VW8In (space group I4/mmm); DFT-PBEsol; volume: 16 Å^3/atom
2H-NbTe2 (space group P63/mmc); r2SCAN+rVV10 (remark: the magnetic order is undecided); magnetization M: 0.0 μB/atom
B₂HgO₆Zr (space group R3̄, #148), neutral vacancy on the O sublattice, under oxygen-rich conditions; DFT-r2SCAN; defect formation enthalpy ΔH_f: 4.5 eV
copper aluminum telluride (space group I4̄2d, #122), (112) face; r2SCAN+rVV10 (remark: may be polar); E_surf: 0.6 J m⁻²
As₄CaCs₄In₂ (space group Pccm, #49); r2SCAN, with faces that a learned potential relaxed and DFT didn't; formation energy of a 5 nm nanoparticle from MLIP-relaxed slabs (no DFT relaxation): -0.649 eV atom⁻¹
tetragonal sodium thioantimonate (space group P4̄2₁c, #114); DFT-HSE06; calculated min. direct gap: 3.12 eV
HfFe6Ga6 (space group Immm); DFT-r2SCAN; magnetization M: 1.1 μB/atom
CrRu₃ (space group P6₃/mmc, #194); DFT-r2SCAN; theoretical density: 11.00 g/cm3; formation energy ΔE_cp relative to the most competing phases: 41 meV per atom; cohesive energy: 5.55 eV atom⁻¹; density of states at the Fermi level: 0.76 per eV per atom
Co5Ga4As2 (space group R-3m); DFT-r2SCAN; maximum local magnetic moment: 0.88 μ_B; saturation magnetic polarisation J_s: 0.00 T; unsigned degree of spin polarisation at E_F: 0.00 %; E(lowest non-FM order) − E(FM): -4 meV per magnetic atom
Co₂Fe₅Ga (space group P4/mmm, #123); DFT-r2SCAN; formation energy per atom: -0.1 eV atom⁻¹
Ge₄TeY₅ (space group Pmmn, #59); DFT-r2SCAN; elastic shear modulus: 47 GPa; modulus of elasticity in tension: 116 GPa
stibiocolumbite (NbO₄Sb); the study of doping limits (r2SCAN, against HSE06's band edges); p-type Fermi level limit above E_v: 1.12 eV; n-type doping limit below the conduction band minimum: 0.95 eV